Computed values

Task: estimate the r²SCAN+rVV10 result for the reaction [C4H9O3P]H* + HfCl4 → [C4H9O3P]HfCl3* + HCl at a full inhibitor layer of butylphosphonic acid (bound by BuPO3H2 + OH* → PC4H10O3* + H2O; 1.4 per nm²), less one molecule per cell, on amorphous WO$_3$ surface bearing 4.1 OH groups per square nanometer, a model of the native oxide on W metal (1.46 nm² cell) (remark: not checked against measurements; one patch of a glass that a learned potential made).
Answer: transition-state energy (relative to the separated reactants) -0.82 eV, activation barrier (from the adsorbed state) 0.34 eV, reaction energy (from the separated reactants to the adsorbed products) -0.98 eV and reaction energy (from the separated reactants to the separated products) -0.60 eV

Q: What does HSE06-D3(BJ)//r²SCAN+rVV10 give for the reaction O-[C4H12NSi]* + MoCl5 → O-MoCl4* + [C4H12NSi]Cl at a full inhibitor layer of bis(dimethylamino)dimethylsilane (bound by SiMe2(NMe2)2 + H* → SiC4H12N* + C2H7N; 2.0 per nm²), less one molecule per cell, on amorphous MoO$_3$ slab with a surface OH density of 4.1 per nm², modeling the native oxide on molybdenum (1.46 nm² cell) (remark: not checked against measurements; an unconfirmed saddle; one patch of a glass that a learned potential made)?
A: The transition-state energy (relative to the separated reactants) is 0.23 eV and the activation barrier (from the adsorbed state) is 1.66 eV.

Task: estimate the RPBE//r²SCAN+rVV10 result for the reaction Ru(acac)3 → C15H20O6Ru* + H* (by C-H scission; Ru(acac)3 = tris(acetylacetonato)ruthenium) on bare Pt(111) (1.67 nm² cell) (remark: r2SCAN+rVV10 missed its lab check on barriers; its electronic state is in doubt).
Answer: transition-state energy (relative to the separated reactants) 2.75 eV

Q: What does HSE06-D3(BJ)//r²SCAN+rVV10 give for the reaction [C4H9S]* + MoO2Cl2 → Cl* + [C4H9S]MoO2Cl at a full inhibitor layer of butanethiol (bound by BuSH + OH* → C4H9S* + H2O; 5.8 per nm²), less one molecule per cell, on hydroxylated hexagonal La2O3(0001), with 10.0 OH per nm² (1.20 nm² cell) (remark: not checked against measurements; from a constrained structure, not a true saddle; other bonds change too; the products lie above the transition state; the slab has a lower form; the surface has many forms, and lower ones may exist)?
A: The transition-state energy (relative to the separated reactants) is -0.73 eV.